Simulation summary

formula, space group, case, theory, result
CdHg2Te3, No. 5, "neutral cadmium antisite on the mercury site (Cd_Hg), -1.2% biaxial strain in the (001) plane of the ordered structure, 24-atom supercell", PBE, theoretical maximum gap around the Fermi energy 0.609 eV; theoretical gap between the highest occupied and lowest unoccupied levels 0.609 eV
N3NbTa2, No. 190, -, PBE, elastic constant C33 643.0 GPa; elastic constant C44 180.7 GPa; νH 0.251; aggregate compressional wave velocity VP 6.712 km/s; vt (polycrystal) 3.872 km/s; Debye temperature derived from elastic moduli 566.5 K
hexagonal close-packed Ge, -, "(0001) face, slab thickness = 12.5 Å", PBEsol, theoretical electronic band gap 0.00 eV
In2N3Sc, No. 36, -, r²SCAN, effective mass of electrons 0.36 m0
zinc blende FeN, -, -, r²SCAN, average DOS within approximately ±0.2 eV of the Fermi level 0.557 states/eV per atom; mean magnitude of the group velocity on the Fermi surface 4.029 10⁵ m/s
Ga2Al3P2As3, Cm, "Si substituting for Al (site 3 of 3), 16.7% Si", revTPSS, theoretical maximum gap around the Fermi energy 1.307 eV; theoretical gap between the highest occupied and lowest unoccupied levels 0.000 eV
hexagonal diamond (C), -, "(10-10) face, 4.4-Å-thick slab passivated with hydrogen", PBE, surface formation energy with respect to the bulk and H2 molecules -0.734 J/m²
Ni2AgSn, Fm-3m, "(110) surface, 8.6 Å film", PET-OMAD-S (machine-learned potential), surface energy 1.22 J/m²